Compound  Symmetry  Case  Functional  Ionization energy [eV]  expt.
Ca3Cu2Zn2As4(0001) surface  P-3m1  top layer Zn, then As, from the bulk band edges  r2SCAN meta-GGA  3.76  -
TiSnO4(110) surface  I41md  top layer 2 O, then TiSn, from the bulk band edges  HSE06 hybrid DFT  8.70  -
lithiowodginite (LiTa3O8)  -  (010) surface plane, top layer 2 O, then 2 O and 2 Ta, from the bulk band edges  HSE06 hybrid DFT  10.28  -
KNa2CuO2  I4mm  (100) surface, ending in KNa2CuO2 over KNa2CuO2, from the bulk band edges  r2SCAN meta-GGA  3.01  -
TiGe2O6(11-1) surface  C2/c  top layer O, then Ge, from the bulk band edges  HSE06 hybrid DFT  9.41  -
CuNiCr2O8(100) surface  C2/m  top layer O, then O and Cr, from the bulk band edges  r²SCAN+U  7.63  -
AgZn2AlS4  I-42m  (110) surface, ending in S over 2 Zn, from the bulk band edges  r2SCAN meta-GGA  6.43  -
rock salt barium oxide(210) surface  -  top layer BaO, then BaO, from the bulk band edges  r2SCAN meta-GGA  3.12  BaO (Fm-3m): ionisation energy 5 eV (photoemission threshold)